surface step AlH(N(CH3)2)2* → AlH(N(CH3)2)* + N(CH3)2* on the Al/Ru-terminated RuAl(110) surface | RPBE//rev-vdW-DF2 | activation barrier relative to the adsorbed reactant 0.34 eV | apparent activation barrier, referenced to the gas-phase reactant -1.43 eV
the reaction SiH3N(CH3)2* → N(CH3)2* + SiH3* on Si-terminated IrSi(011) (axes b < a < c) precovered with 7.6 Si per nm², 1.57 nm² cell | r2SCAN+rVV10//rev-vdW-DF2 (remark: the same calculation in rev-vdW-DF2 missed its lab check on clean surfaces' barriers) | activation barrier relative to the adsorbed reactant 0.42 eV | apparent activation barrier, referenced to the gas-phase reactant -0.67 eV
CH3N(CH3)CH2CH(O)N(CH3)CH3(a) → CH3N(CH3)CH(O)CHN(CH3)CH3(a) + H(a) on the Co(0001) facet | r2SCAN+rVV10//rev-vdW-DF2 (remark: the same calculation in rev-vdW-DF2 missed its lab check) | activation barrier relative to the adsorbed reactant 1.32 eV
the reaction CH3CHCH2N(CH3)CH3* → CH3CHCHN(CH3)CH3* + H* on Ni/Si-terminated NiSi(010) (axes b < a < c) | RPBE//rev-vdW-DF2 (remark: a much lower path may exist) | activation barrier relative to the adsorbed reactant 0.94 eV
reaction Ir(EtCp)(CO)2* → Ir(EtCp)(CO)* + CO* on Ir(111) | optB88-vdW//rev-vdW-DF2 (remark: the same calculation in rev-vdW-DF2 missed its lab check; an adsorbate's ring lies on the surface, and has nearly left its metal) | activation barrier relative to the adsorbed reactant 0.15 eV
reaction TiCpCl* → Ti(Cp)* + Cl* on Si/Ti-terminated Ti5Si3(0001) | optB88-vdW//rev-vdW-DF2 (remark: the same calculation in rev-vdW-DF2 missed its lab check; the program warned about an electronic state) | activation barrier relative to the adsorbed reactant 0.42 eV
cyclo[C(CHCH2)CHCHCHCH](ads) → cyclo[C(CHCH)CHCHCHCH](ads) + H(ads) over Al-terminated Ni2Al3 (10-11) | optB88-vdW//rev-vdW-DF2 (remark: the same calculation in rev-vdW-DF2 missed its lab check) | activation barrier relative to the adsorbed reactant 1.82 eV
reaction cod* → cyclo[CH2CH2CHCHCH2CHCHCH]* + H* on Al/Cu-terminated θ-CuAl2(101), cod: 1,5-cyclooctadiene | r2SCAN+rVV10//rev-vdW-DF2 (remark: the same calculation in rev-vdW-DF2 missed its lab check) | activation barrier relative to the adsorbed reactant 0.79 eV | apparent activation barrier, referenced to the gas-phase reactant 0.09 eV